First-principles data

With GGA-PBEsol, we obtain for neutral Vac_Ir in Co₃IrZr₂ (R3̄m) (24-atom cell) (remark: doubtful) a total magnetization of the cell of 0.076 μB, a maximum local spin moment of 0.015 μB and a spin polarisation near the Fermi level of -8.06 %.
With GGA-PBEsol, we obtain for Al_Si in B20 FeSi (1 in 16) a total magnetization of the cell of 0.996 μB and a maximum local spin moment of 0.124 μB.
With r²SCAN, we obtain for N_O (site 3 of 5) in TiLu₂SiO₇ (Cm) (1 in 21) a total magnetization of the cell of 1 μB and a maximum local spin moment of 0.561 μB.
With r2SCAN+D3(BJ)-ATM, we obtain for C_N (site 3 of 4) in ordered Sc₀.₆₂₅Al₀.₃₇₅N (R3̄m) (4.17% C) (remark: doubtful: the moment doesn't fit the electron count, so bands are partly filled on this k-mesh) a total magnetization of the cell of 0.625 μB and a maximum local spin moment of 0.276 μB.
Calculations on As_O (site 3 of 4) in Li₂B₄O₇ (I4₁cd) (1 in 28) with TASK yield a total magnetization of the cell of 0.998 μB and a maximum local spin moment of 0.421 μB.
With PBEsol+SOC, we obtain for Ba_Cs in GdCsS₂ (R3̄m) (1 in 7) (remark: doubtful) a total magnetization of the cell of 48.64 μB, a maximum local spin moment of 6.709 μB and a largest absolute orbital contribution to an atom's magnetic moment of 0.182 μB.
With mBEEF, we obtain for Cr_Bi in alpha-FeBiO₃ (1 in 8) a total magnetization of the cell of 3 μB and a maximum local spin moment of 3.975 μB.
With MS0, we obtain for a neutral K interstitial in RbKZnGe (Amm2) (32-atom cell) (remark: doubtful) a total magnetization of the cell of 0.232 μB and a maximum local spin moment of 0.014 μB.
With r²SCAN, we obtain for B substituting for Ge in ZnAl2GeN4 (I-42m) (1 in 5) a total magnetization of the cell of 1 μB and a maximum local spin moment of 0.117 μB.
With DFT-LDA, we obtain for Cr_Sb (3-fold site) in Sb₄Te₃ (R3̄m) (1 in 16) a total magnetization of the cell of 3.06 μB and a maximum local spin moment of 3.416 μB.
With PBEsol+SOC, we obtain for Cr substituting for Lu in M'-LuTaO4 (P2/c) (1 in 4) a total magnetization of the cell of 2.998 μB, a maximum local spin moment of 2.768 μB and a largest absolute orbital contribution to an atom's magnetic moment of 0.051 μB.
Calculations on Sb_P (site 2 of 2) in Cu₂MgP₂O₈ (P1) (1 in 8) with DFT-LDA (remark: doubtful: the run may have ended in a false, metastable or unconverged electronic or spin state) yield a total magnetization of the cell of 0.000 μB and a maximum local spin moment of 0.000 μB.
With r²SCAN, we obtain for Bi_Tc in TcSrO₃ (C2/m) (1 in 6) (remark: doubtful: two programs disagree under PBEsol) a total magnetization of the cell of 0.000 μB and a maximum local spin moment of 0.224 μB.
With GGA-PBEsol, we obtain for Bi substituting for Sn in Sr2ZrSnO6 (P21/c) (1 in 4) (remark: doubtful) a total magnetization of the cell of 0.109 μB and a maximum local spin moment of 0.018 μB.
Calculations on neutral Vac_Mn (site 1 of 2) in Bi₂MnSr (C2) (32-atom cell) with HISS (remark: doubtful) yield a total magnetization of the cell of 5 μB.
With r2SCAN+rVV10, we obtain for Co_Fe (site 2 of 2) in HFeO₂ (P1) (1 in 16) a total magnetization of the cell of 1 μB and a maximum local spin moment of 3.949 μB.
Calculations on Nb_S in tavorite FeLiSO₄F (P1̄) (1 in 4) with r²SCAN (remark: doubtful) yield a total magnetization of the cell of 0.159 μB and a maximum local spin moment of 3.688 μB.
Calculations on a neutral Ca vacancy in CaSn2S5 (Pmmn) (32-atom cell) with PBEsol+SOC yield a total magnetization of the cell of 1.998 μB, a maximum local spin moment of 0.282 μB and a largest absolute orbital contribution to an atom's magnetic moment of 0.007 μB.
Calculations on Sb_Se (next to 1 In) in InYSe₃ (P3m1) (1 in 27) with r2SCAN+rVV10 yield a total magnetization of the cell of 1 μB and a maximum local spin moment of 0.312 μB.
Calculations on Al_Hg (site 3 of 3) in Hg₃Cd₃S₅Te (P3m1) (1 in 9) with GGA-PBEsol (remark: doubtful) yield a total magnetization of the cell of 0.311 μB and a maximum local spin moment of 0.021 μB.
Calculations on Sc substituting for Zn in Cu2ZnSiS4 (Pmn21) (1 in 4) with DFT-LDA (remark: doubtful: the moment doesn't fit the electron count, so bands are partly filled on this k-mesh) yield a total magnetization of the cell of 0.870 μB and a maximum local spin moment of 0.412 μB.
Calculations on Na_Si (site 6 of 7) in 21R-SiC (14.3% Na) with DFT-LDA (remark: doubtful: the cells may differ in a second way, such as a distortion that only some of them made, so their differences needn't come from the stated change) yield a total magnetization of the cell of 0.277 μB and a maximum local spin moment of 0.206 μB.
Calculations on neutral Vac_H (next to 1 S) in Cs₂H₂SSe (P1) (36-atom cell) with GGA-PBEsol yield a total magnetization of the cell of 1 μB.
Calculations on Nb_Ni in tetrataenite (FeNi) (1 in 16) with BEEF-vdW (remark: doubtful) yield a total magnetization of the cell of 49.62 μB.
Calculations on Br_O (next to 1 Mg and 3 Nb) in Nb₆Mg₃O₁₁ (P3̄m1) (1 in 22) with GGA-PBEsol (remark: doubtful) yield a total magnetization of the cell of 0.143 μB and a maximum local spin moment of 0.019 μB.
Calculations on a neutral Se vacancy (site 2 of 2) in HfSn3S6Se2 (Pm) (24-atom cell) with r2SCAN+D3(BJ) (remark: doubtful) yield a total magnetization of the cell of 0.222 μB and a maximum local spin moment of 0.039 μB.
Calculations on neutral Vac_Na in β-NaN₃ (32-atom cell) with GGA-PBEsol yield a total magnetization of the cell of 0.997 μB and a maximum local spin moment of 0.040 μB.
With HSE, we obtain for Ca_Ga in wurtzite GaP (P6₃mc) (1 in 18) (remark: doubtful) a total magnetization of the cell of 1 μB.
Calculations on Ta substituting for Mo in ZrMo2O8 (C2/c) (1 in 8) with r²SCAN yield a total magnetization of the cell of 1 μB and a maximum local spin moment of 0.702 μB.
Calculations on C_N (site 4 of 4) in Nb₃Ta₄N₇ (P6̄m2) (3.57% C) with GGA-PBEsol (remark: doubtful) yield a total magnetization of the cell of 0.163 μB and a maximum local spin moment of 0.008 μB.
Calculations on C_S in SnZnCu₂S₄ (I4̄) (1 in 16) with vdW-DF2 (remark: doubtful) yield a total magnetization of the cell of 0.146 μB and a maximum local spin moment of 0.036 μB.
Calculations on neutral Vac_Ba (site 1 of 2) in ordered Ba₀.₇₅Ca₀.₂₅F₂ (I4/mmm) (24-atom cell) with r²SCAN yield a total magnetization of the cell of 2 μB and a maximum local spin moment of 0.147 μB.